## chalcopyrite copper gallium diselenide
HSE06 hybrid DFT results
calculated band gap Eg: 1.3 eV
experiment: band gap = 1.7 eV (chalcopyrite)

## Ge2Si3 (C2/m), P substituting for Si (next to 4 Ge), 1 in 18
DFT (PBEsol) results
remark: doubtful
substitution energy: 0.4 eV

## Ni₉PtFeMn (Amm2)
DFT (PBEsol) results
mean nearest-neighbour (NN) distance of iron for a coordination number of 12: 2.477 Å

## Pb₂STe (R3̄m), neutral Te vacancy, pure-element reservoirs, 28-atom supercell
r2SCAN meta-GGA results
formation energy E_f: 2.4 eV

## Zn₂HgCdS₄(112̄0) surface (P3m1), 7.9 Å thin film
r2SCAN meta-GGA results
remark: doubtful: it includes the strain energy of another functional's geometry
specific surface energy: 0.3 J/m^2

## AlInN₂(112̄0) surface (P3m1), 6.6 Å thin film
HSE06@PBE results
calculated minimum direct energy gap: 2.186 eV
experiment: Al0.5In0.5N (alloy, wurtzite, P63mc): optical gap = 2.56 eV (film, sputtered on sapphire, degenerate n-type 10^20-10^21 cm-3, Burstein-Moss shifted)

## Sn₂HgCdPbS₅ (I4mm)
DFT (PBE) results
density of states within about 0.4 eV of the Fermi energy: 0.179 states/eV per atom

## GeSb2Se2Te2 (R3m), Ga substituting for Ge, 1 in 4
PET-OMAD-S (machine-learned potential) results
remark: doubtful: it includes the strain energy of another functional's geometry
substitution energy: -0.1 eV

## LiTiO2 (I41/amd), (100) surface, 6.1 Å film
DFT (PBEsol) results
work function Φ: 2.6 eV

## GeCSi₄ (P1̄)
DFT (PBE) results
electron effective mass: 0.27 mₑ

## wurtzite gallium nitride(101̄0) surface (P6₃mc), 5.6 Å thin film
DFT-LDA results
remark: doubtful: it includes the strain energy of another functional's geometry
specific surface energy: 1.9 J/m^2

## Sn₂Cu₃Ag₃ (Pmm2)
PBE+D3 results
density of states within about 0.4 eV of the Fermi energy: 0.266 states/eV per atom